Compound  Symmetry  System  Functional  Remark  Result
monoclinic HfO2  -  complex formed by a substitutional Ba impurity at the Hf site and the O vacancy, on the O site with 3 Hf neighbours at a mean 2.08 Å, net spin 0 μB at charge 0 and 1 μB at charge -1  DD-r2SCAN  such barriers missed their lab check, and real ones can be far lower  classical activation energy for electron capture at charge 0, from the CC diagram 0.00 eV; activation barrier for capture of an electron at charge 0, Marcus model 0.00 eV
4H-SiC  P63mc  interstitial C next to interstitial C, net spin 0 μB at charge +2 and 1 μB at charge +1  DD-r2SCAN  from an extrapolated curve; such barriers missed their lab check, and real ones can be far lower  classical activation energy for electron capture at charge +2, from the CC diagram 2.25 eV